Computed values

According to r²SCAN, the Mössbauer hyperfine parameters of 119Sn in trigonal Au3In3PdSn3 in No. 156 has an average isomer shift relative to CaSnO3 or SnO2 of 2.28 mm/s.